Calculations on the sodium iodide (110)/ruthenium diantimonide (101) interface, lattice match 3 with r2SCAN+rVV10 yield an ideal work of separation of 0.510 J m-2, a minimum distance across the interface d_min of 2.93 Å and an interfacial dipole energy of -1.02 eV.
With r2SCAN+rVV10, we obtain for R-3c Ga2O3(0001) on P63/mmc WS2(0001) an ideal work of separation of 0.478 J m-2, a minimum distance across the interface d_min of 2.74 Å and an interfacial dipole energy of 0.629 eV.
With r2SCAN+rVV10, we obtain for the LaGa2(0001)/AlGaN2(100) [wurtzite (11-20)] interface (remark: this method failed a lab check: work of separation) an ideal work of separation of 2.46 J m-2.
Calculations on WSSe on ZrSe2 with r2SCAN+rVV10 with HSE06 band edges (remark: this method failed a lab check: barrier for holes) yield a hole barrier from the bottom layer into the top layer of -0.709 eV.
Calculations on YPa2C3 [I4/mmm] with r²SCAN yield a magnetic moment per atom of 0.00 μ_B/atom.
With r²SCAN, we obtain for the beryllium hafnium fluoride Be2HfF8 [P-4n2, #118] a bulk modulus of 51 GPa.
With r2SCAN+rVV10 with HSE06 band edges, we obtain for a magnesium bromide (0001)/boron phosphide (110) junction a hole barrier from the film into the substrate of -1.91 eV and an electron barrier from the substrate into the film of 1.60 eV.
Calculations on titanium nitride (001) in contact with zinc oxide (10−10) (wurtzite type) with r2SCAN+rVV10 yield an interlayer distance at the interface of 2.12 Å.
Calculations on the potassium indium oxide KInO2 [R-3m, #166] with r2SCAN+rVV10 yield a mean atomic volume of 14.3 Å^3/atom.
Calculations on the magnesium oxide (100)/calcium oxide (100) interface with r2SCAN+rVV10 yield an ideal work of separation of 0.487 J m-2, a minimum distance across the interface d_min of 2.24 Å and an interfacial dipole energy of 0.451 eV.
With r2SCAN+rVV10, we obtain for the potassium zinc fluoride (110)/zinc fluoride (100) interface an ideal work of separation of 1.10 J m-2, a minimum distance across the interface d_min of 1.98 Å and an interfacial dipole energy of -0.615 eV.
Calculations on the potassium fluoride (100)/gadolinium titanate (100) interface with r2SCAN+rVV10 yield an ideal work of separation of 0.659 J m-2, a minimum distance across the interface d_min of 2.05 Å and an interfacial dipole energy of -2.25 eV.
Calculations on Hf4Os3Zn [P4/mmm] with r²SCAN yield a work of adhesion on sapphire(0001) (r2SCAN) of 1.29 J m-2 and a W_adh/(2γ_film) on a sapphire(0001) substrate calculated with r²SCAN of 0.32.
With r²SCAN, we obtain for the hafnium aluminum carbide Hf4AlC3 [P6_3/mmc, #194] a misfit strain for the best symmetry-preserving match to AlN(0001) of 5.5 %, a minimal coincident interface area (MCIA) with AlN(0001) at 2% tolerance of 109 Å², a misfit strain for the best simple symmetry-preserving match to AlN(0001) of 5.5 % and a misfit strain for the best simple lattice match to AlN(0001) of 5.5 %.
Calculations on Ca dissolved in Al at 900 K with r²SCAN yield a free energy change per solute atom on segregation from the bulk to grain boundaries of -1.01 eV, a segregation energy at the most favorable site of -1.44 eV and a misfit volume ΔV of 17.4 Å3.
Calculations on Fm-3m PbS(100) on I4/m Ba2CaWO6(110) with r2SCAN+rVV10 with HSE06 band edges yield a hole barrier from the film into the substrate of 3.04 eV and an electron barrier from the substrate into the film of -0.757 eV.